| compound | space group | system | method | remark | sole stable charge state [e] |
|---|---|---|---|---|---|
| wurtzite CdSe | P63mc | O on Se's site | r2SCAN+rVV10 with HSE06 band edges | - | 0.00 |
| α-As2Te3 | C2/m | Ga on As's site, on the 4i site with 6 Te neighbours at a mean 2.88 Å | hybrid DFT (HSE06) | a further charge may be stable; this method missed its lab check | 0.00 |
| zinc blende BP | - | antimony substitutional on phosphorus | r2SCAN with HSE06 band edges | - | 0.00 |
| CuAu-I Ga<sub>0.5</sub>Al<sub>0.5</sub>As | - | interstitial potassium atom, ordered alloy | hybrid DFT (HSE06) | the carriers may be the host's own; a lower state may be missing; a further charge may be stable; this method missed its lab check | 1 |